| formula | symmetry | case | functional | smallest-magnitude principal value of the ¹⁴N hyperfine tensor [MHz] | ¹⁴N principal hyperfine coupling constant (middle by magnitude) [MHz] | A(¹⁴N) principal value (largest in magnitude) [MHz] | core-polarization contribution to the ¹⁴N isotropic hyperfine coupling constant [MHz] |
|---|---|---|---|---|---|---|---|
| wurtzite AlN | P63mc | Mg on Al's site next to O on N's site, charge +1, spin 1/2, about Cs symmetry, nucleus: N with 4 Al at 1.89 to 1.90 Å, 2.92 Å from the atom with the most spin, mean of 2 alike | HSE06 | -1.05 | -1.08 | 8.89 | -3.21 |